Computed values

Within HSE, tetragonal CsAgCdTe2 (space group No. 119) is found to have a calculated bandgap energy of 1.81 eV.
L21 AuAgZn2 was studied in HSEsol+SOC, where its density of electronic states g(E) within roughly 0.2 eV on either side of the Fermi level equals 0.207 states/eV per atom and its average band velocity magnitude at EF equals 16.08 10⁵ m/s.